When the (010) surface of Cu2CdGeSeS3 (Cm) (ending in half a plane of CuS over CuS, from the bulk band edges) is calculated with r2SCAN meta-GGA, the electron affinity is 5.02 eV.
We ran r2SCAN meta-GGA on the (100) α-Gd2NCl3 surface (top layer Cl, then Gd) and found that its surface energy is 0.36 J/m2.
We ran r²SCAN+rVV10 on MgZnSe2 (Pmn21) and found that its nearest neighbours (Zn–Se) is 2.45 Å and its nearest neighbours (Mg–Se) is 2.54 Å.
When K on the Ba site (KBa) in rock-salt barium telluride is calculated with HSE06 hybrid DFT (remark: further charges may be stable), the transition level above valence band (0/-1) is 0.08 eV and the transition level below conduction band (0/-1) is 2.23 eV.
When the (10-1) Ca4Nb2O9 surface (P2_1/c) (top layer O, then CaO2, from the bulk band edges) is calculated with HSE06 hybrid DFT, the electron affinity is 2.86 eV.
We ran r2SCAN meta-GGA on the (010) surface of MgRuO4 (P2/c) (ending in 4 O over 2 Ru) and found that its work function is 6.40 eV.
We ran r2SCAN meta-GGA on a random substitutional alloy of In0.208Sc1.792O3 (Ia-3) and found that its mixing energy is 9.8 meV/atom, its interaction parameter is 0.262 eV per shared site, its density is 4.21 g/cm³ and its volume above Vegard's law is 0.1 %.
We ran r²SCAN with HSE06 band edges on an O interstitial (O_i) in RbTmP4O12 (P2_1/c) and found that its zero phonon line (electron capture at charge -1) is 3.91 eV, its relaxation energy (electron capture at charge -1) is 1.90 eV, its mean phonon energy (electron capture at charge -1) is 74 meV, its lower bound on the Huang Rhys factor (electron capture at charge -1) is 25.7, its classical barrier to nonradiative capture (electron capture at charge -1) is 0.53 eV and its emission peak if radiative (electron capture at charge -1) is 2.01 eV.